Calculated properties

Formula & Symmetry & System & Functional & Remark & Result \\
\hline
Pd on Pt's site beside a vacancy of Se in free-standing monolayer 1T-PtSe2 & - & - & hybrid DFT (HSE06) & a hybrid suits the metal reservoir poorly; a lower bound, as the guest's own compounds aren't counted; not checked against measurements & formation energy at q = 0 under platinum-rich conditions with face-centered cubic palladium as the Pd source 1.61 eV; formation energy at q = 0 under selenium-rich conditions with face-centered cubic palladium as the Pd source 0.84 eV \\
aqueous reaction H2O + H4O6Si4 (SMILES O1[SiH]2O[SiH]3O[SiH]1O[SiH](O2)O3) → H6O7Si4 (SMILES O[SiH]1O[SiH]2O[SiH](O)O[SiH](O1)O2) & - & undissociated solutes at 1 mol L⁻¹ in pure water, no explicit solvent molecules & ωB97M-V/C-PCM//B3LYP-D4 & checked against only a few measurements & reaction free energy at 25 °C -52.6 kJ mol⁻¹ \\
clean Mo(110) & - & reaction Ru(tmm)(CO)3 → Ru(tmm)(CO)2* + CO* (Ru(tmm)(CO)3 = tricarbonyl(trimethylenemethane)ruthenium) at a full inhibitor layer of (dimethylamino)trimethylsilane (bound by SiMe3(NMe2) → SiC5H14N* + ½ H2; 2.0 per nm²), less one molecule per cell,, 1.54 nm² periodic slab model & r2SCAN+rVV10 & not checked against measurements; from a constrained structure, not a true saddle & apparent barrier (transition state vs. separated reactants) -5.06 eV; E$_{a}$ from the adsorbed state 0.56 eV; shift of the transition-state energy by the inhibitor, inhibited less uninhibited surface, each at its best site 0.29 eV \\
amorphous In-Ga-Zn oxide (In:Ga:Zn = 10:1:1) & - & O atom (bonded to 3 In and 1 Zn at 1.99 to 2.63 Å), defect-free, quenched sample 4 & LAK on r2SCAN geometries & such values missed their lab check; a learned potential made the glass & C_Q (e²qQ/h) of ¹⁷O 3.27 MHz \\
aqueous cleavage of the Si-H bond of Si(OH)-H on an edge of a ten-atom cage cut from silicon and capped with H, as on a (100) face (a cluster model of silicon) by water & - & 3 additional explicit water molecules, pure water, associative mechanism & LC-ωPBE-D3(BJ)/SMD//B3LYP-D4 & this method missed its lab check; the change with temperature is unreliable & log₁₀(k$_{TST}$/s⁻¹) per bond (pure H₂O, 80 °C) -4.1; log₁₀(k$_{TST}$/s⁻¹) per bond (pure H₂O, 160 °C) -2.7 \\
amorphous ternary oxide containing gallium and zinc in a mole ratio of 1 to 5 & - & Zn atom (bonded to 3 O; 3.89 Å from the defect) at an O vacancy (charge +2; the missing O was bonded to 4 Zn; nearest metals Zn at 1.9 Å, Zn at 2.4 Å, Zn at 2.7 Å, Zn at 2.8 Å and Ga at 3.1 Å) & DFT (r2SCAN) & not checked against measurements; a learned potential made the glass; includes a lasting rearrangement of the glass; without the cell's charged background, about 0.2 eV higher per unit of positive charge; with the core hole its sign may differ & Zn 1s binding energy shift without final-state effects, relative to the Zn average in the defect-free film 0.75 eV; initial-state chemical shift of the Zn 1s XPS binding energy from the same atom's defect-free value 0.36 eV \\
C–Sb pair (neutral atoms, isolated) & - & lowest-energy state found, with respect to the isolated atoms & scalar-relativistic LDA & not checked against measurements & interaction energy at a separation of 1.1 Å 31.94 eV; interaction energy at a separation of 1.2 Å 18.09 eV; interaction energy at a separation of 1.3 Å 8.826 eV; interaction energy at a separation of 1.4 Å 2.799 eV; interaction energy at a separation of 1.5 Å -0.966 eV; interaction energy at a separation of 1.6 Å -3.180 eV \\
9R lithium metal & - & crystal structure from r2SCAN & HSE06 + Boltzmann transport with a constant mean free path & the same calculation in r2SCAN missed its lab check & initial slope dρ_H/dB of the ordinary Hall resistivity for B ∥ a at 295 K (negative if electron-like) -1.16 ×10⁻¹⁰ m³/C; low-field ordinary Hall coefficient R$_{H}$ at 295 K for B ∥ c -0.798 ×10⁻¹⁰ m³/C; ordinary Hall coefficient R$_{0}$ in the weak-field limit at 295 K, averaged over directions (negative for electron-like carriers) -1.04 ×10⁻¹⁰ m³/C \\
surface reaction RhF$_{4}$* → RhF$_{3}$* + F* on the Si-terminated MnP-type RhSi(011) surface (axes b < a < c) & - & - & RPBE//rev-vdW-DF2 & the saddle is mainly another motion than the bond's breaking; further bonds break past the saddle & forward barrier E$_{a}$,fwd, referenced to the adsorbed reactant 0.05 eV \\
H$_{3}$PO$_{4}$-induced rupture of the Zn–O bond of Zn(OH)(H$_{2}$O)$_{2}$–OIn(OH)$_{2}$(H$_{2}$O) in aqueous medium (cluster representing an oxide of In, Ga, Zn or Sn, like IGZO or ITO) & - & extra explicit waters: 3, etchant: 1 M, path: new group binds to the metal first & ωB97M-V/SMD//B3LYP-D4 & this method missed its lab check; includes the metal's uptake of water; the metal may hold too few waters; forms with a further bridge, which can be much lower, were left out & ΔG of the reactant complex vs. separated reactants (25 °C) -45.0 kJ mol⁻¹; activation free energy from the separated reactants to the first transition state (Zn–O bond formation) at 25 °C -40.7 kJ mol⁻¹; ΔG of the intermediate vs. separated reactants (bond intact, new ligand other than H2O on the metal, 25 °C) -76.0 kJ mol⁻¹; ΔG(isolated reactants → transition state 2) for cleavage of the Zn–O bond at 25 °C -42.7 kJ mol⁻¹; ΔG of the product complex vs. separated reactants (25 °C) -57.0 kJ mol⁻¹ \\
gaseous C2H3⁺ & - & singlet, cation of: vinyl radical & ωB97X-D3(BJ) & - & distance between the C atoms 1.254 Å; minimum C-H bond length 1.085 Å; longest bonded C–H distance 1.101 Å \\
gaseous NbMe2 & - & name: dimethylniobium & ωB97M-V//ωB97X-D3(BJ) & the doublet is spin-contaminated, so the true gap may differ much & electronic energy difference E(doublet) − E(quartet) 0.32 eV \\
a-InGaZnO (In:Ga:Zn = 3:1:2) & - & Zn atom (bonded to 4 O; 3.43 Å from the defect) at interstitial H (charge -1; as H on metal; nearest metals In at 1.8 Å, In at 2.0 Å, In at 2.8 Å, In at 3.0 Å and In at 3.4 Å) & DFT (r2SCAN) & such values missed their lab check; a learned potential made the glass; usually not the lowest form at this charge; includes a lasting rearrangement of the glass & C_Q(⁶⁷Zn) 13.1 MHz; electric-field-gradient (EFG) asymmetry η 0.65 \\
β-Si3N4(0001) with 6.0 OH and 6.0 NH per nm², carrying the product of O-H* + MoO2(acac)2 → O-MoO2(acac)* + Hacac & - & reaction MoO2(acac)* + H2 → MoHO2* + Hacac, supercell area 1.50 nm², p$_{gas}$ = 10 Pa & transition-state theory on optB88-vdW//r2SCAN+rVV10 & not checked against measurements; the slab has a lower form & activation energy of the reaction from the adsorbed state, from the local Arrhenius slope at 250 °C 1.26 eV; log10 of the forward rate constant from the adsorbed state (s⁻¹) at 250 °C -2.5; log10 of the rate constant of the reverse reaction in s⁻¹ at 250 °C 11.0; Arrhenius activation energy of the gaseous product's desorption step, 250 °C 0.85 eV; common logarithm of k$_{des}$ in s⁻¹ for the volatile product at 250 °C 10.0; log10 of the reaction probability at 250 °C -16.0 \\
polar o-HfO$_{2}$ (Pca21) with 12.5% Al on the cation sublattice in adjacent-site clusters and 3.12% compensating vacancies on the O sublattice & - & fully relaxed Hf$_{28}$Al$_{4}$O$_{62}$ supercell, single-domain, x_1 along the long axis and x_3 along P, with P referenced to fluorite & hybrid DFT (HSE06) & not checked against measurements & elastic modulus C11 289 GPa; elastic modulus C22 377 GPa; elastic modulus C33 369 GPa; elastic modulus C23 122 GPa; elastic modulus C13 75 GPa; elastic modulus C12 121 GPa \\
a-Al$_{2}$O$_{3}$/a-InGaZn$_{4}$O$_{7}$ interface with a nearby oxygen vacancy & - & distance to interface 2 = 0.4 Å, in a-Al$_{2}$O$_{3}$, nearest neighbors 2 × Al, 1 × In & hybrid DFT (HSE06) & one site in one model; one charge is only metastable; a nearby site is lower; a lower state of another sort isn't counted; includes a wider rearrangement of the stack; not converged with the cell's size; an unsure charge correction; a lower structure may be missing; this method missed its lab check; includes rebonding & ΔQ (+2/0) 27.1 amu^½ Å \\
polar orthorhombic (Pca21) ZrO2 with Y on 6.25% of the cation sites, Sc on 6.25% of the cation sites and compensating vacancies on 3.12% of the O sites & - & stress-free, one quasi-random Zr28Y2Sc2O62 cell, single domain, axis 1 the long one and 3 along the polarization as counted from fluorite & DFT (PBEsol) & not checked against measurements; a more distorted form of the stress-free polar phase is lower & piezoelectric tensor component e$_{33}$ -0.97 C m⁻²; piezoelectric tensor component e$_{31}$ -0.27 C m⁻²; piezoelectric tensor component e$_{32}$ -1.45 C m⁻²; piezoelectric tensor component e$_{15}$ 0.02 C m⁻²; piezoelectric tensor component e$_{24}$ 0.79 C m⁻² \\
clean Au(111) & - & ordered monolayer of the thiol C10H5F17S (R-SH → RS* + ½ H2, R = 1H,1H,2H,2H-perfluorodecyl) & optB88-vdW on rev-vdW-DF2 geometries & this kind of calculation missed its lab check; without the metal adatoms that real thiolates bind; without the herringbone reconstruction & packing density with the lowest energy per molecule among 2.29, 2.75 and 3.43 2.29 molecules/nm² \\
gas-phase TS connecting the reactants MoF$_{6}$ and Si(CH$_{3}$)(OSiH$_{3}$)$_{3}$ with the products Mo(CH$_{3}$)F$_{5}$ and SiF(OSiH$_{3}$)$_{3}$ & - & singlet path; second reactant: a molecular model of a methyl; surface modeled: a low-k organosilicate & ωB97X-D3(BJ) & - & breaking Mo–F bond length 2.02 Å; MBO(Mo–F) for the breaking bond 0.49; breaking Si–C bond length 2.08 Å; MBO(Si–C) for the breaking bond 0.52; length of the developing molybdenum–carbon bond 2.37 Å; Mo–C Mayer bond order (forming bond) 0.73 \\
wurtzite-structure AlN with an overall cation-site B fraction of 16.7% and the dopants filling adjacent cation layers along c in turn & - & zero stress, Al$_{40}$B$_{8}$N$_{48}$ supercell, homogeneous polarization switching via the layered hexagonal phase & r2SCAN+rVV10 & - & half of the polarisation reversal 2P_s along the c-axis 145.2 μC/cm²; mean displacement of the anion sublattice relative to the cation sublattice 1.205 Å; effective charge of an anion over its travel -2.97 e \\
gas-phase reaction Ge(OiPr)4 + H2O → Ge(OH)(OiPr)3 + iPrOH & - & - & ωB97M-V//PBE0-D3(BJ) & not checked against measurements; the barrier from the reactants' complex may be much higher & enthalpy of activation, ΔH‡, at T = 298 K for a single step, with separated reactants as the zero of enthalpy 53.3 kJ mol⁻¹; Δ‡G (one step, 298 K, 1 bar, from separated reactants) 103 kJ mol⁻¹; Δ‡G (one step, 500 K, 1 bar, from separated reactants) 137 kJ mol⁻¹; Δ‡G (one step, 700 K, 1 bar, from separated reactants) 170 kJ mol⁻¹ \\
rhombohedral ZnInGaO$_{4}$ (indium gallium zinc oxide) & No. 160 & Al substituting for Ga (AlGa), ordered cell, neutral defect & DFT (PBEsol) & - & aluminum–oxygen distance for the 3 closest oxygen neighbors 1.85 Å; Al–O stretching force constant for the 3 nearest O neighbors 6.9 eV/Å²; d(Al–O) for the 4th–5th nearest O atoms 1.91 Å; k$_{stretch}$(Al–O) for the 4th–5th nearest O 4.0 eV/Å² \\
MnOBr⁺ (rearranged) + Br + 2e⁻ channel in the electron ionization of gas-phase MnOBr$_{2}$ & - & - & r2SCAN-D4//ωB97X-D3(BJ) & not checked against measurements & E$_{th}$ (thermochemical, 0 K) 12.72 eV \\
substrate-free HfO$_{2}$ film 8 cation layers thick, cut parallel to the (011) plane of the monoclinic P21/c crystal & - & under -1.5% biaxial strain, clean surfaces & r2SCAN+rVV10 & not checked against measurements & average bond length of 2-fold coordinated surface O 2.00 Å; Bader partial charge averaged over surface oxygen atoms bridging 2 cations -1.25 e; average bond length of 3-fold coordinated surface O 2.10 Å; Bader partial charge averaged over surface oxygen atoms bridging 3 cations -1.32 e \\
monoclinic P21/c phase of Hf$_{0.5}$Zr$_{0.5}$O$_{2}$ with 3.12% uncompensated vacancies on the O sublattice & - & 0 GPa, Hf$_{16}$Zr$_{16}$O$_{62}$ quasirandom supercell, single configuration & r2SCAN+rVV10 & not checked against measurements & one third of the trace of the static dielectric tensor at fixed strain 18.8; mean electronic dielectric constant 5.16; minimum principal value of the static relative permittivity tensor at fixed strain 15.4; intermediate principal static dielectric constant at constant strain 19.4; highest principal component of the static clamped-strain permittivity 21.5 \\
Ir(MeCp)(chd) adsorbed on Ir(111) precovered with 5.6 CO per nm² & - & 1.61 nm² cell, chd: 1,3-cyclohexadiene & rev-vdW-DF2 & this method missed its lab check on clean surfaces; includes a transfer of charge that depends on the cell, and is probably overstated; it binds differently on the clean surface & shift in adsorption energy vs. the clean surface (positive if weaker) 0.23 eV \\
ZnCl$_{2}$ (bulk) & Pna21 & etch reaction ZnCl2(s) + C2H6(g) → ZnCl(C2H5)(g) + HCl(g) & RPBE//r2SCAN+rVV10 & only r2SCAN+rVV10 has a lab check's verdict & overall energy of reaction per atom etched 1.82 eV \\
polar orthorhombic (Pca21) ZrO2 with Al on 6.25% of the cation sites and compensating vacancies on 1.56% of the O sites & - & (001) film at +1% biaxial strain, one quasi-random Zr30Al2O63 cell, single domain, axis 1 the long one and 3 along the polarization as counted from fluorite & DFT (r2SCAN) & not checked against measurements; the polar phase is strongly distorted & piezoelectric tensor component e$_{33}$ -1.25 C m⁻²; piezoelectric tensor component e$_{31}$ -1.70 C m⁻²; piezoelectric tensor component e$_{32}$ -1.70 C m⁻²; piezoelectric tensor component e$_{15}$ -0.28 C m⁻²; piezoelectric tensor component e$_{24}$ 1.01 C m⁻² \\
cubic BAs (boron arsenide) & No. 216 & glide on (111) with slip vector 1/6[11$\bar{2}$], glide set, free-hole concentration of 2×10²⁰ cm⁻³ & DFT (r2SCAN) & - & slip vector magnitude 1.953 Å \\
shorted FeCAP made of (001)-oriented Pca21 Hf$_{0.5}$Zr$_{0.5}$O$_{2}$ and W(111) electrodes & - & 8 cation layers, ordered cation arrangement, mismatch taken up by straining the bcc W, abrupt interfaces, no domain walls, P = 0 taken at cubic fluorite & r2SCAN+rVV10 & not checked against measurements; the electrode is strained by up to 6.7% & out-of-plane E-field in the film (negative if depolarizing) 3.5 MV/cm \\
one C atom replacing Si in the vicinity of the SiO$_{2}$/4H-SiC(1$\bar{1}$00) interface & - & 4H-SiC side of interface 1, depth 2.8 Å, site with 4 C neighbors & hybrid DFT (HSE06) & one site in one model & net spin magnetic moment in charge state -1 1 Bohr magnetons; shortest interatomic distance from the C atom to a bonded neighbor, C, charge state -1 1.572 Å; IAO-based partial atomic charge on C at total charge -1 -0.02 e; maximum Hirshfeld spin moment on a single atom (C), charge state -1 0.47 Bohr magnetons \\
gas-phase dissociation IrCp(chd)⁺ → Ir(chd)⁺ + Cp & - & chd: 1,3-cyclohexadiene & ωB97M-V//ωB97X-D3(BJ) & not checked against measurements & dissociation energy at 0 K 4.81 eV \\